{"formula": "Al2O3 on As-terminated In0.5Ga0.5As(001)", "case": "As atom (bonded to 1 Ga at 2.42 Å, 1 Al at 2.47 Å and 1 In at 2.66 Å; 5.5 Å from the defect's centre; 1.0 Å into the In0.5Ga0.5As from the interface) at a regular As-As bond with added 2 H (charge 0; 1.2 Å into the In0.5Ga0.5As from the interface) in a stack", "xc": "PBEsol ΔSCF on HSE06 geometries", "remark": "atoms' shifts narrowly missed their lab check; one small model of the interface; the alloy is an ordered stand-in; atoms move off their sites", "As 3d XPS peak shift towards higher binding energy from the mean peak position inside defect-free In0.5Ga0.5As [eV]": -0.34, "initial-state term of the As 3d XPS chemical shift, measured from the mean peak position within the In0.5Ga0.5As layer of the defect-free model [eV]": -0.46, "final-state contribution to the As 3d binding-energy shift relative to the mean line inside defect-free In0.5Ga0.5As [eV]": 0.12}